formula & symmetry & system & functional & electronic density of states near the Fermi level (within about 0.4 eV) [states/eV per atom] \\
\hline
MgLaNi2Si2 & C2/m & Zn substituting for Ni, 1 in 8 & LDA & 0.554 \\